## NbWS2Se2, sheet, -0.5% uniaxial strain along a shortest lattice vector
GGA-PBEsol results
remark: doubtful
work function: 5.44 eV

## Nb₃Se₂S₄, two-dimensional crystal
GGA-PBEsol results
work function: 5.91 eV

## CuSn₅O₆, two-dimensional crystal
GGA-PBE results
work function: 4.48 eV

## Ca₂FeO₃Cl, two-dimensional crystal, biaxially strained in plane by -2%
PW91 results
work function: 4.71 eV

## Ta2Se3S, sheet
r²SCAN results
remark: doubtful
work function: 5.69 eV

## VMoS₂Se₂, two-dimensional crystal
GGA-PBEsol results
remark: doubtful
work function: 4.83 eV

## TiSnSSe3, sheet, +2% uniaxial strain along a shortest lattice vector
GGA-PBEsol results
work function: 5.78 eV

## TiSSe, two-dimensional crystal
GGA-PBEsol results
remark: doubtful
work function: 5.44 eV

## SnCuO₂, two-dimensional crystal, +1.2% in-plane uniaxial strain perpendicular to the shortest lattice vector
revPBE+D3(BJ)+U results
remark: doubtful
work function: 5.12 eV

## ZrVP₂Cl₂, two-dimensional crystal, cell parameters taken from ZrVAs₂Cl₂
revPBE results
remark: doubtful
work function: 4.94 eV

## HfTi₂Se₆, two-dimensional crystal
TPSS results
work function: 5.24 eV

## CoNiBr4, sheet
GGA-PBE results
work function: 5.94 eV

## tantalum disulfide, two-dimensional crystal
GGA-PBEsol results
work function: 5.97 eV

## TiSTe, two-dimensional crystal
GGA-PBE results
work function: 5.07 eV

## WPt2Se6, sheet
GGA-PBE results
work function: 4.45 eV

## silver(II) fluoride, two-dimensional crystal
r²SCAN results
work function: 7.24 eV

## GaSc3SeTe5, sheet
r²SCAN results
remark: doubtful
work function: 5.11 eV

## TiSnSe4, sheet
GGA-PBE results
work function: 5.81 eV

## MoSe2, sheet, +3% biaxial strain in its plane
GGA-PBEsol results
work function: 5.26 eV

## WHfS₄, two-dimensional crystal
GGA-PBEsol results
work function: 6.06 eV

## NbZrS₂Te₂, two-dimensional crystal, biaxially strained in plane by +1.2%
DFT-LDA results
work function: 5.02 eV

## HfVSe₄, two-dimensional crystal, uniaxial ε = +0.5% along the shortest lattice translation
GGA-PBE results
work function: 5.48 eV

## ordered Ta₂Se₀.₅S₀.₅, two-dimensional crystal
SCAN results
remark: doubtful
work function: 3.83 eV

## germanium diselenide, two-dimensional crystal, biaxially strained in plane by +0.8%
GGA-PBEsol results
work function: 5.79 eV